DFT results

β-Si3N4 [P63/m], Cr on Si's site, charge -1, spin 3/2, about Cs symmetry, nucleus: N with 2 Si at 1.68 Å and 1 Cr at 1.89 Å, 1.89 Å from the atom with the most spin; HSE06; principal ¹⁴N hyperfine value (smallest in size): -2.99 MHz; principal ¹⁴N hyperfine value (middle in size): -4.78 MHz; principal ¹⁴N hyperfine value (largest in size): -5.66 MHz; core-polarization part of the isotropic ¹⁴N hyperfine coupling: -0.03 MHz